{"compound": "rock-salt MgO", "system": "Rh(Mg) center, spin-polarized, total moment 0 μB at charge state +1 and 1 μB at charge state 0", "method": "r2SCAN + one-dimensional multiphonon theory with HSE06 coupling", "remark": "from an extrapolated curve; other routes probably dominate; depends on where the coupling is taken; such values missed their lab check badly, and real capture can be far faster", "direct NMP electron capture cross section, 300 K, charge state +1 [cm²]": 1.2e-15}